* BaSeS$_{2}$ in C2/c: r2SCAN+SOC valence-band spin splitting 0.00 meV, linear-in-k valence-band spin-splitting parameter 0.00 eV Å, conduction band spin-splitting energy 0.00 meV, linear spin-splitting coefficient of the conduction band 0.00 eV Å
* Sc2NiIn in P4/mmm: DFT-r2SCAN magnitude of C$_{Q}$(Ni) 1.84 MHz, highest zero-field quadrupole resonance frequency of the Ni nuclei 0.921 MHz, principal component of the electric field gradient at the indium site -8.31 ×10²¹ V/m², EFG asymmetry parameter η at the In site 0.00, magnitude of C$_{Q}$(In) 155 MHz, highest zero-field quadrupole resonance frequency of the In nuclei 25.8 MHz
* ZrV2P in Cmcm: DFT-r2SCAN bulk modulus 175 GPa
* Tl$_{2}$BiU$_{3}$O$_{12}$ in R$\bar{3}$m: DFT-r2SCAN m$_{h}$* (ab plane) 26 mₑ, hole effective mass along c 6.4 mₑ
* Ba2SrPd4Bi3 in P-4m2: r2SCAN+rVV10 density of states at the Fermi level 0.46 per eV per atom
* Ca$_{3}$TeS$_{2}$ in P$\bar{3}$m1: r2SCAN+rVV10 pressure derivative of the band gap -60.0 meV/GPa, calculated band gap volume deformation potential 3.27 eV, calculated rate of change of the minimum vertical gap with the natural logarithm of volume 2.06 eV, bulk modulus 54.4 GPa
* Cs$_{3}$IrF$_{6}$ in C2/m: r2SCAN shifted to the HSE06 gap+SOC n$_{∞}$ 1.56, ion-clamped dielectric constant 2.42, index of refraction at 589 nm 1.57, Δn(λ → ∞) 0.003, optical anisotropy Δn (589 nm) 0.004, ν$_{d}$ 71
* Sc$_{8}$Al in I4/mmm: DFT-r2SCAN nearest-neighbour Sc–Sc distance 3.08 Å, NN Sc–Al separation 3.13 Å
* In3UCl7 in Cm, No. 8: r2SCAN+U volume magnetization μ$_{0M}$ 0.066 T
* Na$_{3}$ZnF$_{6}$ in P2$_{1}$/c: DFT-HSE06 calculated bandgap 1.2 eV
* FeZn$_{4}$ in I4/m: DFT-r2SCAN normalized volume derivative of the magnetic moment, (V/M)(dM/dV) 0.81, bulk modulus 109 GPa
* Ba$_{3}$Al$_{2}$(HPO$_{3}$)$_{6}$ in R$\bar{3}$: DFT-r2SCAN B/G 1.80, longitudinal sound velocity v$_{L}$ 5.77 km s⁻¹, speed of sound (transverse waves) 3.26 km s⁻¹, average elastic wave velocity v$_{m}$ 3.63 km s⁻¹, Debye temperature θ$_{D}$ 465 K, minimum lattice thermal conductivity κ$_{min}$ 1.3 W m⁻¹ K⁻¹
* Co in Im$\bar{3}$m: DFT-r2SCAN electron occupation of the 3d subshell per cobalt atom 7.7, occupied Co 3d band center relative to the Fermi level -3.30 eV
* TlV(SO$_{4}$)$_{2}$ in R$\bar{3}$: DFT-HSE06 calculated bandgap 3.3 eV
* Sc$_{3}$InO$_{2}$ in Pmmn: DFT-r2SCAN volume 18 Å3/atom
* K$_{2}$O$_{2}$ in Cmce: DFT-HSE06 calculated smallest direct band-gap energy E$_{g}$,dir 4.24 eV, calculated E$_{gap}$ with SO coupling 4.12 eV